With HSEsol, we obtain for Pb26CsSe26Br (space group Fm-3m) a mean atomic volume of 28.9 Å³/atom. Calculations on VAl2S4 (space group P-3m1) with r2SCAN+rVV10 yield a largest atom-resolved magnetic moment of 2.28 Bohr magnetons, a net magnetization of 0.00 T and a ferromagnetic stabilization energy relative to the lowest competing magnetic order of -112 meV per magnetic atom.